Computed values

A neutral Ge vacancy in Pt7Ge (Fm-3m) (32-atom cell) was studied in HSE06, where its density of states within about 0.4 eV of the Fermi level equals 0.799 states/eV per atom. A neutral B interstitial defect (B_i) in SnAlCu14 (#38) (48 atoms per supercell) was studied in vdW-DF2, where its density of states within about 0.4 eV of the Fermi level equals 0.285 states/eV per atom. AgAu3La2Si4 (#115) was studied in r2SCAN, where its density of states within about 0.4 eV of the Fermi level equals 0.305 states/eV per atom. In at the Si position (InSi) (site 2 of 2) in Pd2Si (#157) (sublattice concentration 1/9) was studied in PBEsol, where its density of states within about 0.4 eV of the Fermi level equals 0.258 states/eV per atom. Bi at the As position (BiAs) (next to 4 Y and 2 Zr) in ZrY3As4 (#65) (sublattice concentration 1/16) was studied in HISS, where its density of states within about 0.4 eV of the Fermi level equals 0.204 states/eV per atom. Within rev-vdW-DF2, neutral antisite Al on the Ni sublattice (AlNi) in Al12Ni (#204) (52 atoms per supercell) is found to have a density of states within about 0.4 eV of the Fermi level of 0.380 states/eV per atom. Within BEEF-vdW, a neutral Ta-site vacancy (VTa) in PtTaTe5 (#11) (28 atoms per supercell) is found to have a density of states within about 0.4 eV of the Fermi level of 0.377 states/eV per atom. Within HSE12s, NiTiSi (#189) is found to have a density of states within about 0.4 eV of the Fermi level of 0.377 states/eV per atom.